We ran r²SCAN on AlSc2B6 [P6/mmm, #191] and found that its volume is 9.4 Å³/atom.
When AlCd2AgTe4 [I-42m, #121] is calculated with r²SCAN, the volume is 32.9 Å³/atom.
When Fe2MgY6 [Immm, #71] is calculated with r²SCAN, the volume is 26.9 Å³/atom.
We ran r²SCAN on IrZrSi [Pnma, #62] and found that its volume is 16.0 Å³/atom.
We ran r²SCAN on CaPtGa3 [I4mm] and found that its volume is 19.3 Å³/atom.
We ran r²SCAN on CuGe2P3 [Cc, #9] and found that its volume is 19.1 Å³/atom.
When InAg3Cl8 [C2/m, #12] is calculated with r2SCAN+rVV10, the volume is 24.1 Å³/atom.
When ZrY3O6 [R-3, #148] is calculated with r2SCAN+rVV10, the volume is 14.4 Å³/atom.
We ran r²SCAN on Mo3Ti2Si3 [I4/m, #87] and found that its volume is 14.5 Å³/atom.
We ran r2SCAN+U on FeCdMg14Si8O32 [P-1, #2] and found that its volume is 10.5 Å³/atom.
We ran r2SCAN+rVV10 on BeZnO2 [I-42d, #122] and found that its volume is 8.9 Å³/atom.
We ran r2SCAN+rVV10 on In32SbP31 [P-43m, #215] (without spin polarization) and found that its volume is 25.7 Å³/atom.